First-principles data

| Formula | Space group | Case | Theory | Remark | Result |
|---|---|---|---|---|---|
| K2PbSn2Se4 | C2/m, No. 12 | - | MACE-MPA-0 (machine-learned potential) | - | incompressibility 16 GPa |
| Mg4Rh5Ge | P4/mmm | (110) surface, 8.6 Å film | PET-OMAD-S (machine-learned potential) | - | surface formation energy 1.5 J/m² |
| thortveitite-type indium germanate | - | Cu_Ge defect, 1 in 6 | r²SCAN+rVV10 | - | calculated E_gap (HOMO-LUMO) 0.484 eV |
| La2Ag3GaAl4 | P-4m2, No. 115 | V_Al⁰ defect (site 3 of 3), 30-atom cell | r²SCAN+SOC | - | DOS within ~0.4 eV of E_F 0.508 states/eV per atom |
| Ra2AsI(11-20) slab | R-3m, No. 166 | 4.9 Å film | HISS | - | ionisation energy 3.4 eV |
| Mg2Cd3S2Se3 | Cm, No. 8 | - | MS-B86bl | - | hole conductivity effective mass (directional harmonic mean) 0.595 m_e |
| CdHgZn2S4 | P-42m, No. 111 | V_Cd⁰ defect, 32-atom cell | r2SCAN | doubtful: the moment doesn't fit the electron count, so bands are partly filled on this k-mesh | net spin magnetisation per cell 1.195 μ_B; maximum local spin moment 0.140 μ_B |
| Rb3AuSn4(100) slab | Pmmn, No. 59 | 14.1 Å film | LDA | - | ionisation energy 2.9 eV |
| ZrTaAg(100) slab | P4/nmm, No. 129 | 5.1 Å film | PBEsol | - | surface formation energy 2.0 J/m² |
| Sn3Sb6Te11Se | Cm | - | rev-vdW-DF2 | doubtful: the gap is so narrow that the bands may be crossed or inverted | calculated energy gap 0.1 eV |
| Ni5In | Cmmm, No. 65 | - | r2SCAN | - | DOS within ~0.2 eV of E_F 0.945 states/eV per atom; spin polarization near E_F -63.79 %; maximum local spin moment 0.621 μ_B |
| Tl3Sb2AsTe6 | C2/m, No. 12 | - | r2SCAN | - | hole conductivity effective mass (directional harmonic mean) 0.165 m_e; G_Hill 20.20 GPa; Young's modulus E in the Hill approximation 50.53 GPa; ΔE_mix vs. R-3m TlAsTe2 and R-3m TlSbTe2 4.526 meV per atom; Poisson's ratio (Hill) 0.251; isotropic aggregate V_P 2.926 km/s |
| GaAl2P3 | P63mc, No. 186 | V_Ga⁰ defect, 36-atom cell | HSE06 | doubtful: the moment doesn't fit the electron count, so bands are partly filled on this k-mesh | calculated max. energy gap near E_F 1.179 eV; calculated E_gap (HOMO-LUMO) 0.000 eV; net spin magnetisation per cell 2 μ_B; maximum local spin moment 0.319 μ_B |
| Y3Co2Al9 | C2/m, No. 12 | Co_Y⁰ defect (17-fold site), 28-atom cell | TM | - | DOS within ~0.4 eV of E_F 0.574 states/eV per atom |
| RbFeGaF6 | P312, No. 149 | O_i⁰ defect, 27-atom cell | PBEsol | - | net spin magnetisation per cell 14 μ_B; maximum local spin moment 3.796 μ_B |
| CdHg4Zn2Te7 | Imm2 | Se substituting for Te (site 3 of 7), 1 in 14 | HSE06 | - | calculated max. energy gap near E_F 0.527 eV; calculated E_gap (HOMO-LUMO) 0.527 eV |
| Sr2AgBi | Fm-3m, No. 225 | V_Sr⁰ defect, 32-atom cell, from the pure elements | r2SCAN | - | formation energy 2.2 eV |
| Sr2PtNSb | P4/mmm, No. 123 | Ca_Sr defect, 1 in 12 | r2SCAN | - | DOS within ~0.4 eV of E_F 0.261 states/eV per atom |
| Zr4PdAg | P4/mmm | neutral Pd vacancy, 24-atom cell, from the pure elements | r2SCAN | - | formation energy 2.3 eV |
| Y2MnS4 | I41/amd, No. 141 | In_Y defect, 1 in 8 | mBEEF | - | net spin magnetisation per cell 20 μ_B; maximum local spin moment 4.467 μ_B |
| Mn3PtS8 | R-3m, No. 166 | atomically thin sheet, 2 layers | HISS | - | net magnetic moment μ 0.8 μB/atom |
| platinum monoboride | R-3m, No. 166 | - | PBEsol | - | DOS within ~0.4 eV of E_F 0.224 states/eV per atom |
| YSc2InN4 | C2/m | - | PBEsol | doubtful | ε_∞ (isotropic average) 9.769; orientationally averaged refractive index in the long-wavelength limit 3.126 |
| Mg2IrInO6 | R3 | Ni substituting for Ir, 1 in 4 | HSE06 | not the ground state | calculated E_gap (HOMO-LUMO) 0.000 eV; net spin magnetisation per cell 7 μ_B; maximum local spin moment 1.400 μ_B |